{"formula": "Mg2CdHgSe4", "sg": "P3m1", "case": "(11-20)-oriented surface, slab thickness = 6.4 Å", "xc": "r²SCAN+SOC", "remark": "doubtful: it includes the strain energy of another functional's geometry", "surface energy [J/m^2]": 0.4}
{"formula": "AgCoF4", "sg": "Cmmm", "case": "(010)-oriented surface, slab thickness = 14.5 Å", "xc": "PBEsol+U", "remark": "not the ground state; doubtful: it includes the strain energy of another functional's geometry", "surface energy [J/m^2]": 0.3}
{"formula": "W4C3", "sg": "R-3m", "case": "(11-20)-oriented surface, slab thickness = 6.0 Å", "xc": "hybrid DFT (HSE06)", "remark": "doubtful: it includes the strain energy of another functional's geometry", "surface energy [J/m^2]": 2.6}
{"formula": "Pt (platinum)", "sg": "I4/mmm", "case": "(110)-oriented surface, slab thickness = 7.1 Å", "xc": "DFT-LDA", "remark": "doubtful: it includes the strain energy of another functional's geometry", "surface energy [J/m^2]": 2.0, "measured": "Pt (Fm-3m): mean surface energy = 2.28 J/m² (solid at melting point)"}
{"formula": "ScRhCuAl", "sg": "F-43m", "case": "(110)-oriented surface, slab thickness = 13.1 Å", "xc": "hybrid DFT (HSE06)", "remark": "doubtful: it includes the strain energy of another functional's geometry", "surface energy [J/m^2]": 1.5}
{"formula": "Ca5Pd4Ag", "sg": "P4/mmm", "case": "(110)-oriented surface, slab thickness = 9.9 Å", "xc": "hybrid DFT (HSE06)", "remark": "doubtful: it includes the strain energy of another functional's geometry", "surface energy [J/m^2]": 0.7}
{"formula": "YNi4Sb2", "sg": "P42/mnm", "case": "(100) surface, 3.7 Å film", "xc": "DFT (r2SCAN)", "surface energy [J/m^2]": 1.4}
{"formula": "Ca6Zn5Ga", "sg": "Cmmm", "case": "(010)-oriented surface, slab thickness = 15.3 Å", "xc": "vdW-DF", "remark": "doubtful: it includes the strain energy of another functional's geometry", "surface energy [J/m^2]": 0.9}